Relaxed structures from a DFT study of these cases:
- an O vacancy with added 2 H near the interface of amorphous HfO2 on amorphous SiO2
- an O vacancy near the interface of amorphous HfO2 on amorphous SiO2

They can include metastable forms and reference structures, such as a clean host or a free molecule. Learned potentials proposed many of the starting structures, and made any amorphous part.

A periodic cell (H2Hf40O149Si35, charge +2), relaxed in r2SCAN:
226
Lattice="11 0 0 0 11 0 0 0 24.3671" pbc="T T T"
O 7.024 3.658 0.068
Si 7.982 2.34 0.174
Hf 8.003 7.316 0.168
Hf 3.298 10.822 0.152
O 0.754 8.794 0.545
O 1.237 3.249 0.559
O 7.012 1.22 0.891
Hf 4.265 7.651 0.864
O 9.304 2.764 1.05
Hf 10.583 4.595 1.148
O 1.623 0.34 1.168
O 6.195 8.011 1.172
O 8.982 8.675 1.409
Hf 10.827 10.456 1.443
O 8.702 5.791 1.471
Hf 7.257 10.073 1.483
O 3.966 0.921 1.801
O 3.402 9.304 1.831
O 8.978 0.116 2.03
Hf 2.21 2.114 2.096
O 0.642 5.845 2.273
O 3.436 6.718 2.447
O 4.128 3.386 2.517
Hf 5.631 1.96 2.68
O 0.136 1.329 2.879
O 7.362 3.002 2.945
O 5.808 10.8 2.903
O 0.19 9.124 2.998
Hf 9.219 1.874 3.119
O 9.808 4.101 3.214
Hf 7.896 4.957 3.221
Hf 1.618 7.618 3.218
O 7.503 9.129 3.311
O 1.465 3.425 3.425
Hf 9.312 8.287 3.417
Hf 3.718 10.448 3.472
O 5.982 5.504 3.628
Hf 4.014 5.108 3.667
O 2.524 0.988 3.898
Hf 0.375 4.972 4.337
O 8.343 6.663 4.325
O 8.153 0.606 4.382
O 10.909 7.092 4.396
O 2.759 8.753 4.438
O 5.342 1.696 4.609
O 2.186 5.969 4.574
Hf 6.654 10.113 4.854
Hf 1.123 1.957 5.02
O 10.007 2.317 5.165
O 4.666 10.183 5.205
O 3.88 3.888 5.307
O 9.274 9.098 5.313
O 7.655 4.416 5.436
O 6.149 8.177 5.459
O 4.481 6.291 5.561
O 0.289 0.148 5.7
Hf 6.55 6.226 5.703
O 1.278 3.871 5.833
O 10.184 5.292 6.035
Hf 9.202 0.318 6.082
Hf 4.124 8.369 6.12
Hf 9.843 7.302 6.213
Hf 4.465 2.213 6.333
O 2.442 1.639 6.611
Hf 9.091 3.608 6.582
Hf 2.76 5.153 6.581
O 7.295 10.641 6.704
O 8.068 6.794 7.063
O 0.472 8.025 7.131
O 8.396 1.82 7.163
O 2.777 9.709 7.349
Hf 0.823 10.068 7.256
O 3.164 7.022 7.442
O 4.896 0.568 7.528
O 5.941 2.894 7.582
O 9.801 10.305 7.778
O 3.443 3.69 7.929
O 5.091 8.75 7.888
O 0.013 3.049 8.021
O 1.273 5.504 8.052
O 5.851 5.778 8.057
Hf 6.779 0.982 8.223
Hf 1.843 2.254 8.494
O 8.811 4.242 8.498
O 0.895 0.474 8.696
Hf 1.697 7.413 8.792
Hf 7.815 6.042 8.946
Hf 4.023 10.339 8.928
Hf 5.138 4.015 9.221
Hf 10.835 4.632 9.246
O 9.802 6.495 9.3
Hf 4.927 7.375 9.327
O 3.337 1.274 9.499
O 0.453 8.951 9.573
O 6.104 10.45 9.591
O 8.447 1.123 9.662
O 3.213 8.484 9.675
Hf 10.104 10.822 9.74
O 6.956 7.599 9.823
O 3.818 5.787 9.905
O 5.985 2.207 10.043
O 6.889 4.638 10.193
O 1.42 3.55 10.284
O 1.109 6.3 10.529
Hf 7.998 2.925 10.572
O 9.084 9.276 10.657
O 9.868 3.697 10.914
Hf 10.461 7.706 10.912
O 4.017 3.644 11.007
Hf 7.075 9.368 10.964
O 10.866 0.902 11.167
O 5.151 8.328 11.319
O 3.895 10.583 11.268
Hf 4.221 1.669 11.365
Hf 2.627 5.075 11.419
Hf 0.313 2.615 11.896
O 9.067 6.662 11.978
Si 4.199 9.313 12.205
O 7.351 10.87 12.198
O 2.417 1.88 12.365
O 7.858 2.437 12.442
O 0.383 8.066 12.603
O 5.431 1.564 12.91
Si 6.996 1.193 13.038
O 1.101 4.372 12.964
O 3.577 5.973 12.966
O 7.284 8.203 13.017
O 2.988 8.712 13.101
Si 8.472 7.107 13.378
O 5.235 9.755 13.423
O 0.372 1.943 13.804
Si 1.898 1.457 13.868
Si 0.12 7.707 14.14
Si 6.204 8.711 14.141
O 2.051 10.897 14.129
O 9.695 4.189 14.246
O 7.756 5.923 14.221
Si 4.346 6.078 14.349
Si 0.293 4.622 14.384
O 9.509 7.883 14.368
Si 2.406 9.389 14.467
O 7.406 0.94 14.596
O 5.122 4.68 14.625
O 0.46 6.206 14.595
O 5.396 7.368 14.633
O 2.832 2.214 14.942
O 1.088 8.654 15.032
Si 8.47 4.79 15.131
O 7.021 9.391 15.37
O 3.552 9.368 15.647
O 3.404 6.271 15.708
O 7.277 3.865 15.785
O 0.754 3.975 15.799
Si 7.58 10.903 15.785
Si 5.666 3.971 15.974
O 4.972 2.561 16.336
Si 3.423 2.095 16.427
O 9.217 5.473 16.396
H 5.536 7.608 16.35
O 9.097 10.97 16.372
O 0.274 1.533 16.854
O 6.631 0.298 17.04
O 3.267 0.607 17.026
Si 0.88 3.048 17.102
Si 3.631 10.044 17.117
O 5.112 4.927 17.231
Si 4.05 6.135 17.167
O 5.222 7.449 17.291
O 2.483 2.999 17.402
Si 9.975 0.778 17.47
Si 8.949 5.816 17.928
O 7.625 6.743 17.998
O 2.619 9.194 18.052
Si 5.727 10.441 18.052
O 9.108 1.92 18.253
O 0.105 3.603 18.429
O 3.109 6.545 18.383
O 10.176 6.668 18.504
O 6.679 9.13 18.547
Si 6.402 7.536 18.559
O 10.402 10.703 18.633
O 8.653 4.484 18.781
Si 9.645 3.236 19.059
Si 2.634 7.964 19.096
O 5.671 0.293 19.438
H 7.724 9.818 19.466
O 1.2 7.744 19.716
O 5.819 7.005 19.936
Si 10.681 7.28 19.901
O 8.143 10.544 20.041
Si 9.869 10.246 20.075
O 3.695 8.392 20.241
O 9.842 8.653 20.218
Si 6.781 0.518 20.573
O 7.254 2.013 20.68
O 9.625 2.974 20.664
O 10.484 6.197 21.074
Si 4.731 7.482 21.099
O 10.487 0.065 21.278
Si 8.308 2.853 21.61
O 3.928 6.206 21.631
O 7.65 4.278 21.945
O 6.323 10.882 21.94
O 5.498 8.403 22.187
O 0.839 1.907 22.605
O 0.976 7.516 22.625
Si 0.247 0.388 22.701
O 2.5 4.124 22.725
O 5.108 4.181 22.741
Si 10.628 6.564 22.67
O 1.525 10.296 22.828
Si 3.792 5.124 22.868
O 8.486 2.031 22.997
Si 6.143 9.672 22.996
O 9.349 7.401 23.114
Si 6.61 4.595 23.169
Si 1.923 2.789 23.462
Si 1.508 8.738 23.515
O 6.721 6.129 23.56
O 10.747 5.302 23.678
O 3.122 8.71 23.763
O 7.514 9.33 23.761
O 10.317 0.086 23.944
O 3.106 1.751 23.856
O 3.81 5.99 24.215
O 5.235 10.234 24.211

A periodic cell (H2Hf40O149Si35, charge +2), relaxed in r2SCAN:
226
Lattice="11 0 0 0 11 0 0 0 24.3671" pbc="T T T"
O 7.027 3.681 0.096
Hf 8.021 7.349 0.149
Si 7.974 2.353 0.18
Hf 3.307 10.8 0.173
O 1.208 3.263 0.561
O 0.777 8.767 0.553
O 7.002 1.239 0.912
Hf 4.302 7.638 0.872
O 9.304 2.778 1.046
Hf 10.59 4.615 1.136
O 1.643 0.3 1.228
O 6.226 8.03 1.188
O 9.007 8.701 1.396
Hf 10.827 10.44 1.421
O 8.715 5.819 1.465
Hf 7.256 10.083 1.472
O 3.985 0.909 1.823
O 3.425 9.293 1.839
O 8.988 0.134 2.005
Hf 2.23 2.113 2.069
O 0.653 5.857 2.27
O 4.148 3.386 2.51
O 3.451 6.718 2.454
Hf 5.646 1.96 2.678
O 0.15 1.36 2.887
O 5.821 10.798 2.91
O 7.372 3.012 2.952
O 0.197 9.127 2.998
Hf 9.231 1.882 3.102
O 9.816 4.117 3.205
Hf 7.903 4.966 3.193
Hf 1.628 7.625 3.207
O 7.525 9.137 3.302
O 1.497 3.442 3.413
Hf 9.323 8.285 3.403
Hf 3.723 10.454 3.473
O 5.987 5.508 3.618
Hf 4.018 5.102 3.659
O 2.545 1.007 3.899
Hf 0.387 4.977 4.326
O 8.347 6.662 4.318
O 8.168 0.606 4.371
O 10.919 7.093 4.394
O 2.758 8.756 4.445
O 5.366 1.694 4.616
O 2.196 5.974 4.575
Hf 6.665 10.115 4.841
Hf 1.13 1.97 4.992
O 10.01 2.327 5.16
O 4.675 10.182 5.204
O 3.892 3.89 5.311
O 9.286 9.094 5.305
O 7.651 4.417 5.431
O 6.158 8.181 5.446
O 4.491 6.293 5.558
O 0.294 0.157 5.671
Hf 6.56 6.23 5.676
O 1.286 3.873 5.828
O 10.19 5.292 6.029
Hf 9.211 0.329 6.068
Hf 4.133 8.367 6.11
Hf 9.849 7.305 6.203
Hf 4.474 2.209 6.323
O 2.448 1.634 6.602
Hf 9.088 3.615 6.56
Hf 2.768 5.155 6.573
O 7.309 10.64 6.696
O 8.073 6.787 7.056
O 0.475 8.034 7.133
O 8.402 1.823 7.157
Hf 0.839 10.077 7.215
O 2.787 9.699 7.345
O 4.902 0.563 7.524
O 3.18 7.019 7.451
O 5.944 2.887 7.586
O 9.822 10.304 7.763
O 3.443 3.691 7.933
O 5.1 8.747 7.882
O 0.032 3.041 8.03
O 1.274 5.515 8.046
O 5.846 5.771 8.066
Hf 6.79 0.968 8.209
Hf 1.855 2.244 8.478
O 8.825 4.239 8.488
O 0.917 0.454 8.681
Hf 1.701 7.423 8.786
Hf 7.818 6.031 8.934
Hf 4.029 10.336 8.918
Hf 5.142 4.01 9.216
Hf 10.847 4.633 9.234
O 9.8 6.489 9.318
Hf 4.932 7.37 9.314
O 3.347 1.271 9.502
O 8.455 1.101 9.65
O 0.455 8.942 9.6
O 6.113 10.439 9.581
O 3.221 8.485 9.676
Hf 10.127 10.794 9.725
O 6.959 7.587 9.819
O 3.824 5.784 9.915
O 5.987 2.196 10.048
O 6.899 4.623 10.182
O 1.429 3.555 10.291
Hf 8.011 2.91 10.543
O 1.118 6.297 10.526
O 9.095 9.261 10.666
O 9.873 3.697 10.905
Hf 10.469 7.686 10.927
Hf 7.085 9.357 10.948
O 4.021 3.64 11.017
O 10.877 0.901 11.146
O 5.162 8.322 11.325
O 3.915 10.585 11.274
Hf 4.248 1.667 11.354
Hf 2.635 5.076 11.411
Hf 0.309 2.617 11.869
O 9.082 6.639 12.004
Si 4.22 9.316 12.206
O 7.34 10.859 12.184
O 2.423 1.854 12.362
O 7.873 2.427 12.415
O 0.407 8.016 12.628
O 5.444 1.567 12.921
Si 7.011 1.19 13.02
O 1.084 4.354 12.981
O 3.568 5.971 12.982
O 7.297 8.19 13.024
O 2.993 8.737 13.103
Si 8.479 7.094 13.396
O 5.244 9.748 13.437
Si 1.873 1.446 13.841
O 0.355 1.935 13.792
Si 6.22 8.705 14.145
O 7.743 5.923 14.248
Si 0.135 7.668 14.165
O 2.014 10.901 14.195
O 9.664 4.178 14.258
Si 0.264 4.593 14.389
Si 4.335 6.079 14.364
O 9.525 7.86 14.389
Si 2.407 9.387 14.469
O 7.455 0.94 14.568
O 0.459 6.168 14.646
O 5.392 7.366 14.642
O 5.087 4.664 14.657
O 2.809 2.216 14.931
O 1.121 8.615 15.051
Si 8.451 4.785 15.156
O 7.048 9.396 15.36
O 3.573 9.431 15.647
O 3.39 6.278 15.722
O 0.697 3.905 15.807
O 7.251 3.86 15.811
Si 7.628 10.904 15.758
Si 5.65 3.974 16.006
O 9.153 10.976 16.331
Si 3.389 2.199 16.398
O 4.95 2.534 16.368
O 9.201 5.45 16.423
H 5.514 7.588 16.355
O 6.668 0.343 16.99
O 0.393 1.447 16.986
O 3.009 0.615 17.053
Si 0.838 3.056 17.147
Si 3.704 10.006 17.143
H 2.015 0.644 17.19
Si 4.025 6.147 17.189
O 5.056 4.904 17.256
O 5.183 7.446 17.293
O 2.463 3.037 17.415
Si 9.974 0.731 17.508
Si 8.906 5.819 17.949
O 7.561 6.713 17.984
O 2.666 9.21 18.073
Si 5.83 10.501 18.065
O 9.113 1.948 18.16
O 3.072 6.557 18.398
O 0.076 3.603 18.463
O 10.121 6.684 18.516
O 6.651 9.144 18.454
Si 6.393 7.581 18.564
O 10.36 10.675 18.665
O 8.62 4.481 18.799
Si 9.594 3.221 19.065
Si 2.601 7.97 19.131
O 5.703 0.351 19.418
O 1.133 7.814 19.666
O 5.792 7.057 19.936
Si 10.616 7.334 19.906
Si 9.751 10.272 20.129
O 9.749 8.659 20.246
O 8.219 10.78 20.204
O 3.638 8.387 20.293
Si 6.835 0.522 20.584
O 9.551 2.895 20.648
O 7.082 2.094 20.756
O 10.499 6.218 21.066
Si 4.718 7.495 21.124
O 10.662 10.973 21.25
Si 8.236 2.842 21.617
O 3.936 6.199 21.643
O 6.223 10.885 21.915
O 7.701 4.313 21.99
O 5.481 8.394 22.227
O 0.895 1.899 22.591
O 0.999 7.541 22.604
Si 0.316 0.37 22.677
O 2.525 4.119 22.739
O 5.138 4.187 22.74
Si 10.65 6.587 22.658
Si 3.818 5.118 22.88
O 1.625 10.312 22.899
O 8.452 2.021 23.007
Si 6.135 9.696 22.984
O 9.374 7.422 23.11
Si 6.63 4.616 23.188
Si 1.927 2.8 23.484
Si 1.547 8.726 23.531
O 6.723 6.151 23.583
O 10.776 5.33 23.674
O 7.514 9.355 23.748
O 3.156 8.672 23.788
O 10.375 0.082 23.921
O 3.09 1.787 23.985
O 3.839 5.971 24.236
O 5.248 10.238 24.237

A periodic cell (H2Hf40O149Si35, charge +2), relaxed in r2SCAN:
226
Lattice="11 0 0 0 11 0 0 0 24.3671" pbc="T T T"
O 7.022 3.665 0.089
Si 7.975 2.344 0.184
Hf 8.009 7.34 0.158
Hf 3.302 10.782 0.19
O 1.189 3.253 0.574
O 0.785 8.748 0.593
O 7.001 1.228 0.897
Hf 4.29 7.604 0.874
O 9.303 2.768 1.045
Hf 10.579 4.606 1.147
O 1.629 0.294 1.234
O 6.208 8.057 1.162
O 8.995 8.698 1.39
Hf 10.819 10.435 1.438
O 8.699 5.819 1.478
Hf 7.253 10.086 1.469
O 3.978 0.903 1.832
O 3.464 9.298 1.829
O 8.979 0.132 2.005
Hf 2.223 2.104 2.079
O 0.644 5.848 2.273
O 4.134 3.381 2.513
O 3.433 6.713 2.46
Hf 5.635 1.958 2.685
O 0.137 1.339 2.894
O 7.366 3.002 2.947
O 5.827 10.802 2.91
O 0.175 9.125 3.013
Hf 9.224 1.875 3.115
O 9.807 4.106 3.207
Hf 7.892 4.958 3.214
Hf 1.606 7.616 3.214
O 7.51 9.125 3.293
O 1.482 3.428 3.418
Hf 9.306 8.273 3.406
Hf 3.723 10.448 3.478
O 5.976 5.5 3.618
Hf 4.007 5.096 3.665
O 2.534 0.995 3.902
Hf 0.378 4.964 4.334
O 8.336 6.656 4.327
O 8.166 0.595 4.373
O 10.904 7.083 4.393
O 2.755 8.753 4.431
O 5.351 1.695 4.616
O 2.181 5.969 4.578
Hf 6.666 10.1 4.845
Hf 1.124 1.956 5.004
O 10.006 2.321 5.164
O 4.677 10.177 5.205
O 3.881 3.884 5.309
O 9.264 9.086 5.304
O 7.649 4.41 5.433
O 6.151 8.168 5.448
O 4.48 6.286 5.556
O 0.289 0.146 5.692
Hf 6.548 6.219 5.698
O 1.28 3.864 5.83
O 10.183 5.286 6.035
Hf 9.206 0.317 6.076
Hf 4.126 8.364 6.111
Hf 9.842 7.299 6.208
Hf 4.465 2.207 6.331
O 2.442 1.631 6.609
Hf 9.087 3.606 6.573
Hf 2.76 5.15 6.575
O 7.301 10.634 6.698
O 8.068 6.787 7.058
O 0.474 8.026 7.124
O 8.396 1.816 7.156
Hf 0.828 10.068 7.246
O 2.78 9.7 7.347
O 3.17 7.017 7.44
O 4.897 0.561 7.523
O 5.941 2.887 7.584
O 9.805 10.296 7.772
O 3.441 3.686 7.929
O 5.095 8.742 7.878
O 0.019 3.043 8.021
O 1.274 5.504 8.044
O 5.85 5.773 8.051
Hf 6.783 0.967 8.213
Hf 1.847 2.245 8.485
O 8.813 4.233 8.498
O 0.895 0.468 8.694
Hf 1.702 7.415 8.782
Hf 7.819 6.038 8.939
Hf 4.03 10.333 8.923
Hf 5.136 4.014 9.214
Hf 10.84 4.63 9.235
O 9.805 6.494 9.293
Hf 4.932 7.372 9.321
O 3.338 1.265 9.499
O 8.454 1.118 9.649
O 0.46 8.946 9.575
O 6.111 10.44 9.577
O 3.22 8.481 9.672
Hf 10.108 10.814 9.733
O 6.962 7.596 9.811
O 3.823 5.783 9.905
O 5.985 2.199 10.046
O 6.887 4.635 10.183
O 1.415 3.54 10.286
Hf 8.004 2.926 10.546
O 1.11 6.292 10.515
O 9.098 9.266 10.659
O 9.87 3.696 10.907
Hf 10.474 7.694 10.909
O 4.014 3.636 11
Hf 7.088 9.36 10.958
O 10.863 0.889 11.174
O 5.165 8.326 11.314
O 3.923 10.586 11.27
Hf 4.249 1.668 11.351
Hf 2.624 5.07 11.407
Hf 0.304 2.613 11.879
O 9.083 6.644 11.966
Si 4.233 9.319 12.207
O 7.349 10.89 12.154
O 2.427 1.865 12.361
O 7.867 2.451 12.421
O 0.411 8.015 12.609
O 5.441 1.574 12.922
Si 7.01 1.203 13.011
O 1.059 4.353 12.972
O 3.504 5.933 12.982
O 7.327 8.228 12.994
O 2.995 8.737 13.081
Si 8.48 7.102 13.36
O 5.263 9.754 13.428
Si 1.89 1.448 13.843
O 0.371 1.934 13.807
Si 0.136 7.67 14.147
Si 6.211 8.665 14.13
O 7.742 5.92 14.188
O 2.04 10.903 14.184
O 9.667 4.186 14.296
Si 4.32 6.079 14.344
Si 0.266 4.605 14.393
O 5.391 7.316 14.441
O 9.527 7.856 14.361
Si 2.407 9.38 14.445
O 7.463 0.93 14.556
O 5.035 4.633 14.637
O 0.468 6.178 14.64
O 2.845 2.204 14.933
O 1.11 8.632 15.029
Si 8.432 4.818 15.147
O 7.064 9.368 15.334
O 3.573 9.407 15.623
O 3.439 6.353 15.716
Si 7.657 10.861 15.709
O 0.731 3.923 15.804
O 7.24 3.875 15.783
Si 5.641 4.026 16.001
O 9.166 10.955 16.317
Si 3.408 2.199 16.403
O 4.964 2.57 16.44
O 9.132 5.534 16.414
O 6.699 0.275 16.973
O 0.379 1.462 16.95
O 3.078 0.589 17.069
Si 0.844 3.058 17.134
Si 3.707 9.929 17.121
H 2.099 0.614 17.246
O 5.112 4.991 17.228
Si 4.129 6.301 17.176
O 2.461 2.991 17.433
Si 9.986 0.733 17.481
O 5.15 7.552 17.488
Si 8.878 5.87 17.957
Si 5.839 10.392 17.977
O 7.604 6.835 18.102
O 2.669 9.204 18.093
O 9.101 1.93 18.156
O 3.013 6.519 18.335
O 0.065 3.597 18.446
O 10.169 6.636 18.517
Si 6.317 7.577 18.638
O 10.413 10.679 18.633
O 6.572 9.193 18.741
O 8.595 4.484 18.754
H 5.704 1.46 19.032
Si 9.577 3.234 19.027
Si 2.625 7.91 19.111
O 5.803 0.531 19.306
O 1.167 7.798 19.701
Si 10.652 7.302 19.899
O 5.872 6.992 20.069
Si 9.847 10.247 20.098
O 9.789 8.645 20.216
O 8.317 10.802 20.183
O 3.686 8.33 20.262
Si 6.968 0.484 20.638
O 9.523 2.909 20.618
O 7.073 2.063 20.801
O 10.501 6.204 21.074
Si 4.718 7.43 21.148
O 10.726 10.948 21.237
Si 8.249 2.866 21.628
O 3.88 6.162 21.656
O 6.183 10.707 21.753
O 7.675 4.317 21.986
O 5.41 8.316 22.316
O 0.882 1.876 22.609
O 0.976 7.533 22.632
Si 0.328 0.339 22.692
O 2.502 4.089 22.743
O 5.122 4.166 22.74
Si 10.631 6.575 22.664
Si 3.79 5.087 22.89
O 1.636 10.29 22.929
O 8.46 2.021 23
Si 6.104 9.635 22.973
O 9.347 7.407 23.105
Si 6.608 4.608 23.198
Si 1.909 2.78 23.503
O 6.699 6.134 23.611
Si 1.542 8.702 23.563
O 10.749 5.317 23.68
O 7.499 9.354 23.724
O 3.148 8.641 23.813
O 10.362 0.035 23.912
O 3.078 1.778 24.005
O 5.237 10.313 24.156
O 3.822 5.926 24.254

A periodic cell (H2Hf40O149Si35, charge +4), relaxed in HSE06:
226
Lattice="11 0 0 0 11 0 0 0 24.3671" pbc="T T T"
O 7.026 3.763 0.014
Si 7.908 2.398 0.14
O 0.4 8.766 0.147
Hf 7.985 7.293 0.209
Hf 3.362 10.872 0.208
O 1.217 3.124 0.509
O 6.895 1.299 0.826
Hf 4.25 7.693 0.844
O 1.544 0.161 0.957
O 9.242 2.788 1.008
Hf 10.558 4.574 1.116
O 6.199 7.975 1.187
Hf 10.644 10.479 1.332
O 8.972 8.751 1.369
O 8.734 5.81 1.486
Hf 7.178 10.072 1.483
O 3.833 1 1.845
O 3.41 9.316 1.856
O 8.842 0.183 1.953
Hf 1.911 1.912 2.099
O 0.672 5.772 2.232
O 3.477 6.745 2.419
O 4.339 3.546 2.542
O 0.03 1.195 2.619
Hf 5.605 2.023 2.673
O 0.237 9.046 2.76
O 5.765 10.801 2.858
O 7.368 3.013 2.965
Hf 9.174 1.897 3.111
O 9.828 4.071 3.179
Hf 1.684 7.605 3.247
Hf 7.94 4.969 3.293
O 7.534 9.167 3.303
O 1.372 3.271 3.435
Hf 9.354 8.312 3.413
Hf 3.703 10.453 3.517
Hf 4.131 5.174 3.684
O 6.082 5.625 3.685
O 2.365 0.874 3.903
Hf 0.433 4.942 4.295
O 8.437 6.705 4.333
O 8.191 0.617 4.378
O 10.98 7.104 4.355
O 2.244 5.941 4.529
O 2.777 8.757 4.455
O 5.301 1.664 4.592
Hf 6.663 10.152 4.849
O 10.076 2.3 5.122
Hf 1.19 1.964 5.16
O 4.681 10.189 5.214
O 3.977 3.928 5.317
O 9.393 9.118 5.275
O 7.73 4.451 5.426
O 6.199 8.22 5.481
O 4.529 6.341 5.579
Hf 6.605 6.281 5.749
O 0.341 0.168 5.796
O 1.366 3.903 5.813
O 10.251 5.285 5.972
Hf 9.253 0.309 6.091
Hf 9.92 7.289 6.183
Hf 4.167 8.399 6.158
Hf 4.543 2.257 6.364
Hf 9.165 3.611 6.582
Hf 2.835 5.171 6.58
O 2.535 1.668 6.658
O 7.34 10.664 6.681
O 8.158 6.822 7.06
O 0.528 8.028 7.124
O 8.467 1.829 7.155
O 2.809 9.723 7.388
Hf 0.843 10.061 7.355
O 4.962 0.599 7.544
O 3.237 7.03 7.465
O 6.024 2.913 7.601
O 9.821 10.342 7.824
O 3.52 3.711 7.931
O 5.141 8.784 7.9
O 0.093 3.07 7.981
O 1.336 5.514 8.03
O 5.939 5.812 8.043
Hf 6.844 0.997 8.235
Hf 1.913 2.274 8.543
O 8.9 4.299 8.457
O 0.928 0.518 8.757
Hf 1.761 7.421 8.787
Hf 4.091 10.356 8.944
Hf 7.891 6.077 8.954
Hf 5.205 4.037 9.238
Hf 10.896 4.655 9.222
O 9.891 6.527 9.267
Hf 4.989 7.394 9.329
O 3.397 1.285 9.519
O 0.517 8.97 9.556
O 6.182 10.48 9.594
O 8.502 1.171 9.685
O 3.276 8.492 9.685
O 7.019 7.644 9.794
Hf 10.146 10.892 9.79
O 3.908 5.79 9.906
O 6.039 2.235 10.07
O 6.965 4.66 10.179
O 1.454 3.547 10.289
O 1.165 6.295 10.486
Hf 8.028 2.941 10.626
O 9.166 9.321 10.692
O 9.911 3.716 10.899
Hf 10.507 7.715 10.884
O 4.047 3.649 10.995
Hf 7.145 9.384 10.967
O 10.896 0.929 11.259
O 5.223 8.357 11.294
O 3.974 10.605 11.266
Hf 4.269 1.689 11.389
Hf 2.679 5.102 11.404
O 9.035 6.672 11.827
Hf 0.352 2.674 11.903
Si 4.253 9.315 12.178
O 7.366 10.865 12.247
O 2.486 1.889 12.442
O 7.9 2.431 12.484
O 0.431 7.827 12.619
O 5.464 1.583 12.94
O 3.58 5.988 12.926
O 1.12 4.382 12.98
O 7.311 8.187 12.974
O 2.967 8.703 12.956
Si 7.017 1.199 13.066
Si 8.446 7.022 13.256
O 5.224 9.71 13.455
Si 1.863 1.347 13.849
O 1.619 10.768 13.79
O 0.446 2.083 13.876
O 7.777 5.766 14.015
Si 0.085 7.492 14.146
Si 6.226 8.652 14.119
Si 2.16 9.338 14.191
Si 4.345 6.099 14.314
O 9.485 7.72 14.294
O 9.732 4.063 14.388
Si 0.343 4.463 14.448
O 5.437 7.307 14.499
O 7.39 0.961 14.645
O 5.031 4.65 14.6
O 0.443 6.051 14.726
O 1.02 8.531 14.977
O 2.888 1.596 15.091
Si 8.458 4.781 15.102
O 7.088 9.375 15.303
O 3.264 9.593 15.436
O 3.381 6.388 15.623
Si 7.713 10.826 15.687
O 0.933 3.831 15.845
O 7.231 3.94 15.803
Si 5.62 4.041 15.969
O 9.26 10.911 16.186
O 5.051 2.551 16.325
O 9.133 5.601 16.327
Si 3.604 1.901 16.476
O 0.442 1.347 16.868
Si 3.179 10.016 16.916
O 6.947 0.156 17.139
Si 1.017 2.882 17.127
Si 3.995 6.278 17.103
O 4.964 4.971 17.173
O 3.82 0.414 17.294
Si 10.057 0.685 17.362
O 2.605 2.7 17.457
O 4.979 7.552 17.485
Si 8.777 5.79 17.864
O 7.295 6.384 17.974
O 2.515 9.161 18.019
O 9.197 1.84 18.128
O 2.832 6.481 18.229
O 0.226 3.423 18.446
O 9.827 6.806 18.527
Si 6.208 7.371 18.526
Si 6.949 10.396 18.493
O 10.304 10.56 18.537
O 8.753 4.383 18.637
O 6.874 8.858 18.564
H 5.003 0.672 19.016
Si 9.709 3.153 18.972
Si 2.457 7.838 19.037
O 5.751 0.2 19.426
O 0.98 7.782 19.599
O 7.995 10.78 19.8
Si 10.46 7.342 19.888
O 5.758 6.992 20.015
Si 9.734 10.277 20.003
O 3.514 8.283 20.172
O 9.676 8.725 20.321
O 9.539 2.916 20.575
Si 6.808 0.609 20.74
O 7.071 2.136 20.725
O 10.322 6.246 21.061
Si 4.593 7.437 21.055
O 10.222 0.221 21.165
Si 8.27 2.939 21.574
O 3.79 6.168 21.591
O 7.659 4.375 21.888
O 6.303 10.812 21.958
O 5.281 8.413 22.168
O 1.252 10.172 22.423
Si 0.127 0.393 22.547
O 0.822 1.868 22.503
O 1.065 7.367 22.53
Si 10.671 6.476 22.64
O 2.5 4.079 22.749
O 5.107 4.25 22.705
O 8.396 2.085 22.944
Si 3.748 5.128 22.855
Si 6.095 9.548 22.986
Si 6.606 4.677 23.11
Si 1.443 8.762 23.236
O 9.564 7.418 23.333
Si 1.911 2.709 23.404
O 6.756 6.218 23.457
O 10.748 5.179 23.59
O 3.102 1.639 23.677
O 7.491 9.215 23.672
O 10.235 0.129 23.828
O 2.95 8.852 23.795
O 3.794 6.066 24.156
H 10.569 8.287 24.223
O 5.249 10.112 24.242
